formula	space group	case	functional	remark	result
CS2	P42/mnm	-	vdW-DF	doubtful	hole conductivity effective mass (directional harmonic mean) 0.985 m_0
fergusonite LaNbO4	C2/c	-	PBEsol	doubtful: the cell's symmetry or starting geometry may have kept it from a lower structure	hole conductivity effective mass (directional harmonic mean) 2.168 m_0
SnC	P63mc	-	optB88-vdW	-	hole conductivity effective mass (directional harmonic mean) 0.255 m_0
Rb₂PdH₆	Fm3̄m, No. 225	(001) plane strained biaxially by -1%	LDA+SOC	doubtful	hole conductivity effective mass (directional harmonic mean) 1.854 m_0
Cu₂B₂SSe₃	P1, No. 1	-	r²SCAN	-	hole conductivity effective mass (directional harmonic mean) 0.432 m_0
Zr3TiS8	P-43m	-	PBEsol	doubtful	hole conductivity effective mass (directional harmonic mean) 0.900 m_0
ordered GeSe₀.₅Te₀.₅	Pmn2₁, No. 31	-	GLLB-SC	-	hole conductivity effective mass (directional harmonic mean) 0.248 m_0
BSe	R3̄m, No. 166	at p = 1 GPa	r²SCAN+D3(BJ)	-	hole conductivity effective mass (directional harmonic mean) 0.503 m_0
GaS	R3̄m, No. 166	at p = 1 GPa	rSCAN	-	hole conductivity effective mass (directional harmonic mean) 0.438 m_0
Ge₂Bi₂Te₅	-	freestanding sheet	LDA	-	hole conductivity effective mass (directional harmonic mean) 0.466 m_0
ordered PbS₀.₅Se₀.₅	P4mm, No. 99	-	LDA	doubtful: the gap is so narrow that the bands may be inverted	hole conductivity effective mass (directional harmonic mean) 0.124 m_0
C20H16Br2	P-1	at 6 GPa	LDA	-	hole conductivity effective mass (directional harmonic mean) 1.703 m_0
RbNa₂Cu₃P₂	R3̄m, No. 166	-	PBEsol	-	hole conductivity effective mass (directional harmonic mean) 0.262 m_0; G_VRH 22.50 GPa; polycrystalline Young's modulus (Hill) 55.74 GPa; C11 66.24 GPa; C12 21.86 GPa
Li₂PbCrO₄	I4̄2m, No. 121	-	SCAN	-	hole conductivity effective mass (directional harmonic mean) 0.412 m_0; highest spin magnetic moment among all atomic sites 1.796 μB
In2SeS	-	sheet	r²SCAN	-	hole conductivity effective mass (directional harmonic mean) 3.823 m_0
CN	Pnnm, No. 58	at p = 16 GPa	PBEsol	-	hole conductivity effective mass (directional harmonic mean) 0.696 m_0